Calculated properties

crystal & space group & system & experimental value & method & remark & result \\
\hline
MgCuP & P63mc & (10-10) surface, 6.8 Å film & - & sX-LDA & - & calculated Eg 0.53 eV \\
SrPdGa4 & Cmcm & - & - & DFT (r2SCAN) & - & ΔHf -0.50 eV per atom \\
orthorhombic YGe (100) surface & Pnma, #62 & d_slab = 7.9 Å & - & HSEsol & doubtful: it includes the strain energy of another functional's geometry & E_surf 1.74 J/m² \\
monoclinic KRb3Na2Ir2Br12 & Cm, #8 & - & - & DFT-PBEsol & - & ΔHf -1.27 eV per atom \\
hexagonal Zr5Al4 & P6_3/mcm, #193 & substitutional Sn on the Al site (13-fold site), 1 out of 16 & - & LAK & - & DOS near EF (about ±0.4 eV) 0.766 states/eV per atom \\
monoclinic Ag8Cd4Sn4Te15Se & Cm, #8 & - & - & hybrid DFT (HSE06) & - & calculated widest band gap in the vicinity of the Fermi level 0.601 eV; calculated E_LUMO − E_HOMO 0.601 eV \\
hexagonal perovskite Ba5Nb4O15 & - & - & band gap = 3.85 eV (layered perovskite) & PBEsol0 & - & calculated widest band gap in the vicinity of the Fermi level 4.844 eV; calculated E_LUMO − E_HOMO 4.844 eV \\
TbHO2 & P21/m & (010) surface, 7.3 Å film & - & DFT-PBEsol & - & E_vac − E_VBM 2.46 eV \\